Simulation summary

Task: estimate the r²SCAN result for monoclinic Zr6Ir5Pd in P2/m, no. 10.
Answer: dip position in the reflection spectrum 480 nm and reflectance at the dip 39 %

Task: estimate the r²SCAN result for orthorhombic V3Co3Pt2 in Pmmm, no. 47.
Answer: dip position in the reflection spectrum 690 nm and reflectance at the dip 59 %

Q: What does r²SCAN give for cubic Mg6In2N in Fm-3m, no. 225?
A: The dip position in the reflection spectrum is 690 nm and the reflectance at the dip is 55 %.

Task: estimate the r²SCAN result for tetragonal ScGa2 in I4_1/amd, no. 141.
Answer: dip position in the reflection spectrum 720 nm and reflectance at the dip 57 %

Q: What does r²SCAN+rVV10 give for orthorhombic Sn2TeSe2 in Immm, no. 71?
A: The dip position in the reflection spectrum is 730 nm and the reflectance at the dip is 40 %.

Task: estimate the r²SCAN result for CaNiPdP2 in I-4m2.
Answer: dip position in the reflection spectrum 490 nm and reflectance at the dip 38 %

Task: estimate the r²SCAN result for trigonal Rh7Pt2 in P-31m, no. 162.
Answer: dip position in the reflection spectrum 400 nm and reflectance at the dip 74 %

Q: What does r²SCAN give for ZrRhIrAl in F-43m?
A: The dip position in the reflection spectrum is 500 nm and the reflectance at the dip is 32 %.

Q: What does r²SCAN give for hexagonal Zr6BAs2 in P-62m, no. 189?
A: The dip position in the reflection spectrum is 420 nm and the reflectance at the dip is 38 %.

Task: estimate the r²SCAN result for orthorhombic SrNiGa3 in Cmcm, no. 63.
Answer: dip position in the reflection spectrum 440 nm and reflectance at the dip 45 %

Task: estimate the r²SCAN+rVV10 result for rhombohedral Ge2Te3 in R-3m, no. 166.
Answer: dip position in the reflection spectrum 560 nm and reflectance at the dip 41 %

Q: What does r²SCAN give for orthorhombic ZnPtRh2O6 in Cmmm, no. 65?
A: The dip position in the reflection spectrum is 720 nm and the reflectance at the dip is 19 %.